Computed values

HSEsol predicts that CsRbNbVN4 in F-43m has an average electron effective mass of 0.33 mₑ.
HSE06 predicts that the (101̄1) surface of AlB2-type yttrium disilicide (7.8 Å thick) (remark: doubtful) has a work function φ of 4.04 eV. In experiments on YSi2 (phase not stated), the work function is 3.48 eV (thermionic emission).